Calculations on interstitial H in a stack of monoclinic HfO2(010) between TiN(001) electrodes with 3.7 more O per nm² (2.2 Å from the electrode's outer plane at interface 1, 9.4×10¹³ per cm²) with PBEsol (remark: one site in one model; its own relaxation would lower it; not checked against measurements) yield a defect formation energy, EF set by the metal electrode, μ from the total energy of the H2 molecule of -0.28 eV.